Simulation summary

Compound & Symmetry & Functional & Average distance from the La site to the atoms in its nearest-neighbour shell [angstrom] \\
\hline
Sr2La2O2S3 & C2/m, #12 & r2SCAN meta-GGA & 2.171 \\
La10PN & P2/m & DFT (PBEsol) & 3.592 \\